Calculated properties

With r²SCAN, we obtain for AgCu₂AsSe₄ in I4̄2m (fixed AgCu₂AsS₄ cell) a lowest ω_opt(Γ) (< 0 if imaginary) of -50.50 cm^-1.
With GGA-PBEsol, we obtain for ordered PtSi₀.₇₅Ge₀.₂₅ in Pm (-2% uniaxial deformation along [001]) a DOS near EF (about ±0.2 eV) of 0.230 states/eV per atom, a strain energy of 3.444 meV per atom and a tension-positive uniaxial stress of -3.593 GPa.